First-principles data

Task: estimate the LAK result for Ca2O6SnZr [#38] (remark: doubtful: it includes the strain energy of another functional's geometry).
Answer: formation energy -3.0 eV per atom